Crystal & Symmetry & System & Theory & Remark & Result \\
\hline
MoTa$_{2}$O$_{6}$ & #162 & - & WC & - & net spin moment 0.30 Bohr magnetons per atom \\
BiTeSe$_{3}$ & #11 & at a pressure of 2 GPa & HSE06 & - & N(E) within ~0.2 eV of E$_{F}$ 0.235 states/eV per atom \\
Bi$_{3}$Ba$_{2}$Au$_{8}$As & #6 & - & r2SCAN & - & N(E) within ~0.4 eV of E$_{F}$ 0.264 states/eV per atom \\
AlCu$_{8}$ & #12 & - & WC & doubtful & N(E) within ~0.2 eV of E$_{F}$ 0.306 states/eV per atom \\
CrMnTiO$_{6}$ & #149 & shear strain of +3.6% between the [0001] and [1$\bar{1}$00] directions & PBEsol+DMFT & not the ground state & largest local d moment surviving at long times in the paramagnet 2.867 μB; maximum equal-time d-shell moment 3.083 μB \\
monoclinic tetrathiafulvalene (C$_{6}$H$_{4}$S$_{4}$) & - & at a pressure of 8 GPa & r2SCAN+D3(BJ) & - & frequency of the lowest Γ-point optical mode (negative values denote imaginary frequencies) 65.96 cm⁻¹ \\
Cr$_{2}$B$_{3}$ & #63 & - & WC & - & N(E) within ~0.2 eV of E$_{F}$ 0.638 states/eV per atom \\
ordered Mo$_{0.375}$W$_{0.625}$ & #229 & keeping the Nb$_{3}$W$_{5}$ lattice & r2SCAN+D3(BJ)-ATM & - & N(E) within ~0.2 eV of E$_{F}$ 0.481 states/eV per atom \\
PtGe$_{3}$Ni$_{2}$Si$_{3}$ & #38 & at a pressure of 4 GPa & r2SCAN & - & lattice constant a 3.767 Å; cell length b 10.49 Å; unit-cell parameter c 6.561 Å; crystallographic density D$_{x}$ 7.871 g cm⁻³; average nearest-neighbour interatomic distance 2.415 Å; min. Ni–1NN distance 2.379 Å \\
SO$_{4}$ & #15 & - & HSE06+D3(BJ) & - & net spin moment 0.40 Bohr magnetons per atom \\
Al$_{4}$Ga$_{4}$N$_{5}$As$_{3}$ & #156 & - & r2SCAN+rVV10 & doubtful: it includes the strain energy of another functional's geometry & heat of formation -0.57 eV atom⁻¹ \\
Ga$_{2}$BAs$_{2}$Sb & #156 & - & r2SCAN & - & elastic stiffness constant C$_{44}$ 41.15 GPa; Poisson's ratio (Voigt–Reuss–Hill average) 0.233; H$_{V}$ (empirical estimate) 7.427 GPa; polycrystalline longitudinal sound velocity 5.090 km s⁻¹; transverse sound velocity v$_{t}$ of the polycrystalline aggregate 3.004 km s⁻¹; Debye temperature from elastic wave velocities 356.8 K \\